* interstitial H in amorphous In-Ga-Zn oxide (In:Ga:Zn = 1:3:6), 154-atom sample no. 3: r²SCAN (remark: a learned potential made the glass; the activation energy is too high, to judge by measurements) percolation threshold energy for long-range hopping above the most stable site, charge state +1 1.20 eV
* interstitial H in amorphous In-Ga-Zn-O with an In:Ga:Zn atomic ratio of 1:3:2, mean over samples: DD-PBE0 (remark: a learned potential made the glass; the activation energy is too high, to judge by measurements) percolation threshold energy for long-range hopping above the most stable site, charge state +1 1.40 eV
* oxygen vacancy in amorphous InGaZnO$_4$ (cooling rate 3 K/ps), 168-atom sample no. 8: DD-PBE0 (remark: a learned potential made the glass; not checked against measurements; corrected for the glass's own relaxation) percolation threshold energy for long-range hopping above the most stable site, charge state +2 1.78 eV
* interstitial H in non-crystalline In-Ga oxide of metal ratio In:Ga = 3:1, 180-atom sample no. 7: HSE06 (relaxed in HSE06) (remark: a learned potential made the glass; the activation energy is too high, to judge by measurements) percolation threshold energy for long-range hopping above the most stable site, charge state +1 1.28 eV